{"compound": "niobium gallium carbide MAX phase", "space_group": "P6_3/mmc", "system": "gold dopant on a niobium site, 1 of 16 replaced", "method": "MACE-MPA-0 (machine-learned potential)", "substitution energy E_sub [eV]": 2.8}